ZrWC [#156], point defect Ti_Zr, site fraction 1/9
functional: PET-OMat-S (machine-learned potential)
substitutional energy: -0.17 eV

HfNbAlC [#164], point defect N_C (next to 6 Nb), site fraction 1/8
functional: DFT (r2SCAN)
remark: doubtful: it includes the strain energy of another functional's geometry
substitutional energy: -0.80 eV